Calculated properties

Q: What does ωB97M-V//ωB97X-D3(BJ) give for the gas-phase addition of H₂ to MoO₂Cl₂ to form MoH(O)(OH)Cl₂ (remark: not checked against measurements)?
A: The heat of reaction ΔH at 298 K is 53.6 kJ/mol, the free enthalpy of reaction Δ_rG at 100 °C and 1 bar is 94.6 kJ/mol, the free enthalpy of reaction Δ_rG at 200 °C and 1 bar is 105.8 kJ/mol, the free enthalpy of reaction Δ_rG at 300 °C and 1 bar is 117.1 kJ/mol and the free enthalpy of reaction Δ_rG at 400 °C and 1 bar is 128.3 kJ/mol.

Q: What does r²SCAN-D4/SMD//B3LYP-D4 with no outer waters give for CN⁻ binding to [Fe(H₂O)₆]³⁺ in water (giving [Fe(CN)(H₂O)₅]²⁺ + H₂O) (ligand, in any protonation state: cyanide) (remark: the same calculation in ωB97M-V/SMD missed its lab check; the method's mean absolute error on like measurements is 8.8 log units)?
A: The binding constant expressed as log10 K at 25 °C is 13.6.

Q: What does B3LYP-D4/C-PCM give for the first transition state in the aqueous cleavage of the Si-O bond of SiF3-OSiH3 (a cluster model of SiO2) by water (helped by HF) (3 further explicit waters, etchant at 1 mol/L, associative path; at this point: Si-O forms)?
A: The internuclear distance of the scissile Si–O bond to the leaving group is 1.583 Å, the modulus of the imaginary frequency ω_i is 49 cm⁻¹, the forming Si–O bond distance is 2.531 Å and the angle between the forming bond and the leaving-group bond is 78 deg.

Task: estimate the HSE06 result for an oxygen vacancy near the a-Al₂O₃/β-Ga₂O₃(2̄01) interface (z = 1.9 Å into a-Al₂O₃ (z = 0 at interface 2), bonding neighbors: 3 Al) (remark: one site in one model; a metastable level; this method missed its lab check; includes rebonding).
Answer: vertical level above valence band of β-Ga2O3 (charge 0 to +1) 2.15 eV, E(q = +1, geometry of q = 0) − E(q = +1, relaxed geometry) 1.82 eV and total mass-weighted displacement, +1/0 8.6 amu^½ Å

Q: What does r2SCAN give for indium interstitial migration in hafnium(IV) oxide (HfO₂) (space group Pca2₁) (path: the lowest for long-range travel along one line, charge +1) (remark: a rival form or path lies close; not checked against measurements)?
A: The lowest eigenvalue of the saddle-point elastic dipole tensor relative to the orientation-averaged ground state (positive for lattice expansion) is -3.6 eV, the ΔP_2 (ΔP_1 ≤ ΔP_2 ≤ ΔP_3), principal values of the saddle-point elastic dipole minus the orientation-averaged ground-state dipole, positive = expansive is 3.1 eV and the largest principal value of the saddle-point elastic dipole tensor relative to the orientationally averaged ground-state dipole tensor (positive for lattice expansion) is 20.6 eV.

Q: What does r²SCAN+rVV10//rev-vdW-DF2 give for Br transfer from adsorbed TiBr₃ to the Si/Ti-terminated C54-TiSi₂(131) surface (unit cell with a < b < c) to give TiBr₂* and Br* (remark: this method puts whole depositions too far uphill)?
A: The Δ_rE for separately adsorbed species is -0.15 eV.

Task: estimate the transition-state theory on optB88-vdW//r²SCAN+rVV10 result for MoO2Cl2 adsorbed on a full inhibitor layer of butylphosphonic acid (bound by BuPO3H2 + OH* → PC4H10O3* + H2O; 4.7 per nm²) on amorphous Ta₂O₅ with 4.7 OH/nm² (surface cell area 1.27 nm²) (remark: not checked against measurements; one patch of a glass that a learned potential made; the slab has a lower form; with estimated vibrations).
Answer: log10(k_des/s⁻¹) for molecular desorption at 250 °C 11.8 and log10(k_des/s⁻¹) for molecular desorption at 400 °C 12.8

Q: What does HSE06 give for Chevrel LiMo₆S₈ (after r2SCAN structural relaxation)?
A: The average Fermi velocity is 2.62 ×10⁵ m/s.

Q: What does r²SCAN+rVV10 give for the 180° wall between polar domains on the (314̄0) plane of wurtzite BeO (IDB*-type boundary kinked every 3½ cells, advancing by displacement of its kinks, biaxially strained by +2% in the plane normal to the polar axis) (remark: this method missed its lab check)?
A: The excess thickness due to the domain wall is 3 pm.

Task: estimate the r2SCAN result for P at the Σ17 (530)[001] symmetric tilt grain boundary in bcc Mo (one solute atom per 0.87 nm²) (remark: not checked against measurements).
Answer: segregation energy to the free surface, referenced to a substitutional solute in bulk Mo, most favourable site on either fracture surface (negative favours segregation) -3.39 eV

Q: What does DD-PBE0 on HSE06 geometries give for As on Zr's site in monoclinic ZrO2 (space group P21/c) (charge -2, spin 1/2, about C1 symmetry, nucleus: O with 3 Zr at 2.06 to 2.17 Å, 3.34 Å from the atom with the most spin) (remark: this charge is never the stable one)?
A: The ¹⁷O isotropic hyperfine coupling constant is -10.5 MHz, the A_dip(¹⁷O) (A∥ = A_iso + 2A_dip) is -2.78 MHz and the local spin population from Voronoi analysis is 0.034 electrons.

Q: What does HSE06-D3(BJ)//r²SCAN+rVV10 give for the reaction O-H* + Ti(OiPr)4 → O-Ti(OiPr)3* + iPrOH (first ligand exchange) on Ge(100)-(2×1), with one OH and one H on each dimer, and every OH on the same side of the row (1.28 nm² cell) (remark: r2SCAN+rVV10 missed its lab check on barriers)?
A: The max(E_j − E_i) over all states i and later states j of the reaction path, including the desorbed state is 0.39 eV.